First-principles data

Q: What does r²SCAN give for a neutral V-on-Ta antisite (14-fold site) in Ta4V3 in P6/mmm (28-atom cell)?
A: The density of states within about 0.4 eV of the Fermi level is 0.998 states/eV per atom.